First-principles data

The point defect Bi$_\text{Ca}$ in CaO$_{4}$Ti$_{2}$ (Cmcm) (site fraction 1/6) was studied in DFT (PBEsol), where its near-Fermi-level density of states (DOS, window half-width ≈ 0.4 eV) equals 0.428 states/eV per atom.

Within MGGAC, the point defect Pb$_\text{Sn}$ in Ir$_{2}$La$_{5}$Sn (Fmmm) (site fraction 1/4) is found to have a near-Fermi-level density of states (DOS, window half-width ≈ 0.4 eV) of 0.943 states/eV per atom.